First-principles data

S on O's site in InGaZnO4 (P2/m) (with its cations ordered, on the O site with 3 In + 1 Zn neighbours at a mean 2.12 Å, net spin 0 μB at charge +4 and 1 μB at charge +3) was studied in DD-r2SCAN (remark: it has rearranged away from the named sites; one charge is never the lowest (negative U); an unsure charge correction; from an extrapolated curve; such values missed their lab check), where its relaxation energy (charge +3, from the geometry of charge +4) equals 2.15 eV and its Huang Rhys factor (charge +3, from the geometry of charge +4) equals 90.

wurtzite GaN alloyed with In at 4.17% of the cation sites (fully relaxed, single Ga₄₆In₂N₄₈ SQS) was studied in DFT (PBEsol) (remark: the same calculation in r2SCAN+rVV10 missed its lab check), where its optical permittivity perpendicular to c equals 5.94 and its optical permittivity along c equals 6.14.

Within PBEsol + Boltzmann transport, Cd₂Lu (P6/mmm) (remark: the same calculation in r2SCAN missed its lab check; the phonons aren't converged; the lattice has imaginary phonons at 295 K in one or more functionals) is found to have an electron mean free path at 295 K, as ρλ over the phonon-limited resistivity (along a) of 7.59 nm, an electron mean free path at 295 K, as ρλ over the phonon-limited resistivity (along c) of 5.51 nm, a current-weighted electron mean free path at 295 K (along a) of 8.11 nm and a current-weighted electron mean free path at 295 K (along c) of 6.00 nm.

Within r2SCAN+rVV10, the etch step *GaCl + *N + HF(g) + HF(g) → *GaCl-F + *N-H + HF(g) (HF splitting its H-F bond over GaCl and N, with a second HF as the proton's relay) on GaN(0001), with three Cl for every four top Ga atoms (four-coordinate nitrogen site, initial bond distances to gallium 1.93, 1.94, 1.95 and 1.98 Å, 1.05 nm² cell) (remark: not checked against measurements; a higher saddle may lie on the way; other bonds change too; the polar slab has an unscreened field; the saddle covers only a later part of the step) is found to have an activation barrier (from the adsorbed state) of 1.86 eV, a transition-state energy (relative to the separated reactants) of 0.66 eV and an overall barrier (largest rise from any state to a later one, desorption included) of 1.86 eV.

Within scalar-relativistic CCSD(T), an isolated pair of neutral Sn and Ir atoms (lowest electronic state found, relative to the separate atoms) (remark: not checked against measurements; lacks spin-orbit coupling, which matters here) is found to have an interaction energy (1.8 Å apart) of 5.138 eV, an interaction energy (2 Å apart) of -1.119 eV and an interaction energy (2.2 Å apart) of -3.250 eV.

Within LAK on r2SCAN geometries, an O atom (bonded to 1 Ga and 2 Zn; 3.49 Å from the defect) at an O vacancy (charge 0; the missing O was bonded to 1 In, 2 Ga and 1 Zn; nearest metals Ga at 1.6 Å, In at 1.6 Å, Zn at 1.9 Å, Ga at 3.2 Å and Ga at 3.2 Å) in a-InGaZnO (In:Ga:Zn = 1:2:1) (remark: such values missed their lab check; a learned potential made the glass; includes a lasting rearrangement of the glass) is found to have a quadrupole coupling C_Q of ¹⁷O of 3.89 MHz.

One impact of a neutral 5 eV H atom on clean Ru(0001) surface (normally incident on a substrate at 0 K, aimed 0.1 Å off the outermost ruthenium atom, along a line 0.10 Å from top-layer ruthenium and 1.48 Å from ruthenium 2.0 Å beneath the top, depths from the outermost substrate atom, negative on the vacuum side) was studied in r2SCAN molecular dynamics (remark: one trajectory, not a mean; leaves out the loss to the electrons, which may be larger), where its distance from the projectile to its nearest atom (at 0.3 fs) equals 2.81 Å, its distance from the projectile to its nearest atom (at 2.2 fs) equals 2.18 Å, its distance from the projectile to its nearest atom (at 3.9 fs) equals 1.54 Å, its distance from the projectile to its nearest atom (at 5.8 fs) equals 1.01 Å, its distance from the projectile to its nearest atom (at 6.7 fs) equals 1.12 Å and its distance from the projectile to its nearest atom (at 8.5 fs) equals 1.79 Å.

Tricarbonyl(trimethylenemethane)ruthenium adsorbed on a full inhibitor layer of trichloro(propyl)silane (bound by Si(nPr)Cl3 → SiC3H7Cl2* + Cl*; 1.7 per nm²) on bare TiN(100) (1.78 nm² cell) was studied in rev-vdW-DF2//r2SCAN+rVV10 (remark: not checked against measurements), where its molecular adsorption energy (negative if bound) equals -0.89 eV.